DFT results

compound	symmetry	theory	reflectance (589 nm) [%]	index of refraction at 589 nm	extinction coefficient at 589 nm	index of refraction at 193 nm	extinction coefficient at 193 nm
C₂Ge₃Si₃	Pm	PBEsol	40.70	4.226	1.093	1.223	2.770